Calculated properties

DFT-PBEsol run on hydroxylated (001) surface of monoclinic ZrO2 with 7.5 bridging OH groups per nm², band of the bend of OH bonded to two Zr (the 2nd highest in wavenumber of 3 such; 3 modes per cell) at the reacting site before the step O-H* + MoO2Cl2 → O-MoO2Cl* + HCl, A_cell = 1.1 nm² (remark: not checked against measurements) finished: absolute IR intensity A per cell (E-field perpendicular to the surface) = 62 km/mol
LAK on r²SCAN geometries run on amorphous indium gallium zinc oxide with an atomic ratio of In:Ga:Zn = 1:3:6, O atom (bonded to 1 Ga and 2 Zn; 3.81 Å from the defect) at an O vacancy holding one H (charge +1; as H on metal; the missing O was bonded to 2 Ga and 2 Zn; nearest metals Zn at 1.8 Å, Ga at 1.9 Å, Ga at 2.4 Å, Zn at 2.4 Å and Ga at 3.5 Å) (remark: such values missed their lab check; a learned potential made the glass) finished: ¹⁷O quadrupole coupling C_Q (eQV_zz/h) = 4.19 MHz
DFT-r2SCAN run on Cu diffusion along the Σ7 (21-30)[0001] symmetric tilt grain boundary in hcp Ru (remark: this method missed its lab check; may depend on the cell's width) finished: minimum activation energy over directions, referenced to bulk diffusion = -2.53 eV, segregation-corrected activation energy difference, Q_gb + E_seg − Q_bulk (easiest direction) = -3.21 eV
CCSD(T)//ωB97X-D3(BJ) run on Ta(CH3)3(NH2)Cl + NH3 → Ta(CH3)3(NH2)2 + HCl (gas-phase protonolysis) (remark: the same calculation in ωB97M-V missed its lab check on activation energies; the saddle lies below the separated products; a lower saddle may exist; its basis overbinds saddles with such heavy atoms, so the barrier is probably too low) finished: enthalpy of activation at 298 K (singlet pathway, from separated reactants) = 66.7 kJ mol⁻¹
RPBE-D3//r²SCAN+rVV10 run on CF2 adsorbed on bare rutile-phase GeO2(110), undissociated, 0.93 molecules/nm² (remark: not checked against measurements; depends on the slab's thickness) finished: adsorption energy E_ads (negative = exothermic) = -1.68 eV
r²SCAN on r²SCAN+rVV10 geometries run on free-standing (010) slab of polar orthorhombic (Pca21) HfO2 with 6 cation layers, polar axis c, 2×1 cell, bare, doped with 1 Al for Hf and 1 interstitial H per 53 Å² cell, dopants in the second cation layer at the face with the higher vacuum level before doping (remark: the same calculation in r2SCAN+rVV10 missed its lab check) finished: ΔE_seg vs. mid-slab site (< 0 if segregation is favored) = -0.874 eV per Al
DFT-r2SCAN run on tetragonal molybdenum disilicide (I4/mmm, tetragonal), brittle cleavage along a (001) sheet of Cu solutes occupying Mo lattice sites, C11b structure, 2.44 Cu per nm² or 1 per 4 primitive cells of the plane, charge-neutral cell, cleaved between atomic planes 1.33 Å apart, Si-terminated on both sides, Cu at the relaxed surface after cleavage finished: electron work function (of the face with Cu) = 4.74 eV
LDA on r²SCAN+rVV10 geometries run on a shorted capacitor of polar (Pca21) ZrO2 (001) between Hf(0001) electrodes, 8 cation planes thick, hcp Hf strained to fit the film, abrupt single-domain model, polarization counted from cubic fluorite (remark: not checked against measurements) finished: through-thickness electric field in the film (positive along P, negative against it) = -0.9 MV/cm
RPBE//r²SCAN+rVV10 run on bixbyite-structure Y2O3(111) fluorinated to 3.1 F per nm², ligand transfer F* + AlCl(CH3)2 → CH3* + AlFCl(CH3), which hands CH3 to a top Y atom (originally bonded to 3 O and 3 F), A = 1.94 nm² per surface cell (remark: not checked against measurements; the reagent may bind far more strongly at the surface's O) finished: ΔE_ads before reaction (negative if bound) = -1.22 eV
r²SCAN+rVV10 run on HBr adsorbed on the β-Si3N4(0001) surface bearing 6.0 Cl and 6.0 NH groups per nm², undissociated, 0.67 molecules/nm² (remark: not checked against measurements) finished: adsorption energy E_ads (negative = exothermic) = -0.16 eV
PBEsol on HSE06 geometries run on bilayer of a-HfO2 on top of a-SiO2, interstitial O (charge -2; 2.8 Å into the amorphous HfO2 from the interface; nearest its centre are O at 0.0 Å, Hf at 2.0 Å and Hf at 2.3 Å) in a stack (remark: atoms' shifts narrowly missed their lab check; one small model of the interface; includes a wider rearrangement of the stack; atoms move off their sites) finished: initial-state shift in the 4f binding energy of one hafnium atom caused by the defect centered 2.0 Å away = -0.61 eV, defect-induced chemical shift of the hafnium 4f binding energy (initial state, one atom, lower-valued of 2 environments at 2.3 Å from the defect centre) = -0.83 eV, defect-induced initial-state Hf 4f binding-energy shift for one atom 2.3 Å from the defect center (higher-valued of 2 site types at that distance) = -0.45 eV, initial-state shift in the 1s binding energy of one oxygen atom caused by the defect centered 2.4 Å away = -0.51 eV, initial-state shift in the 1s binding energy of one oxygen atom caused by the defect centered 2.5 Å away = -0.34 eV, defect-induced ΔE_B(O 1s) (initial state, averaged over 2 atoms 2.6 Å from the defect center) = -0.41 eV
r²SCAN+rVV10 run on TiSi2O6 in the amorphous state, one triplet O2 molecule (remark: not checked against measurements; a learned potential made the glass; the search can miss sites where the gas takes an electron or reacts) finished: median permeation activation energy E_P (5 cells, maximum along the most favorable pathway through the glass, measured from the free gas) = 0.68 eV, permeation activation energy E_P including zero-point energy (highest point of the easiest path across the glass, gas-phase reference, 5-cell median) = 0.73 eV, migration barrier from the lowest-energy site to the highest saddle point on the most favorable path through the glass, median across 5 simulation cells = 1.00 eV, migration energy E_m including zero-point energy (highest point of the easiest path across the glass, relative to the most stable site, 5-cell median) = 1.01 eV
ωB97X-D3(BJ) run on gaseous ScCp2Br⁺, doublet, cation of: bromobis(cyclopentadienyl)scandium finished: zero-point vibrational energy (ZPVE) = 4.634 eV
LAK on r²SCAN geometries run on amorphous indium gallium zinc oxide with an atomic ratio of In:Ga:Zn = 2:1:2, 28 Zn atoms, defect-free, melt-quenched sample 7 (remark: such values missed their lab check; a learned potential made the glass) finished: mean absolute ⁶⁷Zn quadrupolar coupling constant C_Q over all sites = 19.0 MHz, mean zinc-67 quadrupolar coupling magnitude C_Q for the 23 atoms with 4 oxygen nearest neighbours = 20.0 MHz, mean zinc-67 quadrupolar coupling magnitude C_Q for the 5 atoms with 5 oxygen nearest neighbours = 14.6 MHz
DFT-r2SCAN run on interfacial N dangling bond backed by two Si and one Ga, with F added, in Si3N4 on the polar faces of GaN, interface 1, GaN (0001) (Ga face)/amorphous Si3N4, d = 1.3 Å into the Si3N4 (remark: one site in one model; shallow levels aren't counted; a lower structure may be missing; the passivant doesn't stay bonded at the defect; the defect moves or rebonds away from this site) finished: charge state with minimum formation energy at the GaN VBM = -1 e, q (E_F at GaN CBM) = -2 e
HSE06-D3(BJ)//r²SCAN+rVV10 run on fluorinated α-Al2O3(0001), with 5.1 terminal F and 5.1 bridging F per nm², etch step *AlF2 + *O + HF(g) + H2O(g) → *AlF2-F + *O-H + H2O(g) (HF splitting its H-F bond over AlF2 and O, with H2O as the proton's relay), 1.37 nm² cell (remark: not checked against measurements) finished: net energy change from separated reactants to separated products at the best site located = -0.66 eV